DFT results

* tetragonal rutile vanadium dioxide(100) surface, 11.3 Å slab: PW91 (remark: doubtful: it includes the strain energy of another functional's geometry) surface formation energy 0.59 J m⁻²
* rhombohedral CuZn(10-10) surface [R-3m], 5.3 Å slab: WC (remark: doubtful: it includes the strain energy of another functional's geometry) surface formation energy 1.81 J m⁻²
* Sc5AlN6 [P31m], (10-10) surface, 5.4 Å film: DFT-HSE06 calculated minimum direct energy gap 1.782 eV
* trigonal InGaSb2(11-20) surface [P3m1], 9.1 Å slab: DFT-HSE06 IP 5.13 eV
* monoclinic germanium phosphide (GeP) [C2/m], two-dimensional (2D) nanosheet, 1-layer slab: DFT (LDA) electron affinity 4.25 eV
* orthorhombic tantalum(V) oxide (Ta2O5) [Cmmm], neutral missing O atom (v_O) (site 2 of 3), 28-atom host supercell, Ta-rich regime: MACE-MPA-0 (machine-learned potential) energy of formation 0.87 eV
* monoclinic Li3AuH4O4 [Cm], two-dimensional (2D) nanosheet, 2 monolayers: PBE0@PBE (remark: doubtful) electron affinity 3.02 eV
* Ge2Si [C2/m], neutral Ge vacancy (next to 2 Ge and 2 Si), under +0.5% of biaxial strain in the (001) plane ({311} on the underlying cubic axes), 36-atom cell: DFT-PBEsol calculated energy gap between occupied and unoccupied states 0.000 eV
* MnNi2 [I4/mmm], (110) surface, 3.7 Å film: DFT-PBE work function Φ 4.55 eV
* Ga2Al2SiO8 [C2/m]: DFT-PBEsol hole effective mass m_h* harmonically averaged over directions 3.304 m₀, G_Hill 100.3 GPa, E_Hill 254.2 GPa, Voigt-Reuss-Hill Poisson ratio ν_VRH 0.267, v_L (polycrystal) 8.384 km/s
* hexagonal ScCu2N2I [P-6m2], neutral missing Sc atom (v_Sc), 24-atom supercell, referenced to the pure elements: DFT-PBEsol (remark: doubtful: a reported test of magnetic order or of stability may not show what is said of it) energy of formation 4.55 eV
* rhombohedral Al2CS(11-20) surface [R-3m], 6.4 Å slab: rev-vdW-DF2 IP 4.69 eV
* CdSnAs2 [R-3m], neutral As-on-Sn antisite, 28-atom cell, from the pure elements: SevenNet-l3i5 (machine-learned potential) energy of formation 0.18 eV
* monoclinic Na6ZnGe2(010) surface [C2/m], 10.4 Å slab: vdW-DF (remark: doubtful: it includes the strain energy of another functional's geometry) surface formation energy 0.50 J m⁻²
* Zn6S4SeTe [P3m1], Al substituting for Zn (site 5 of 6), 16.7% Al: DFT-PBEsol calculated energy gap between occupied and unoccupied states 0.000 eV
* rhombohedral LiBiTi2O6 [R3]: GW (G₀W₀@PBE) calculated bandgap 3.98 eV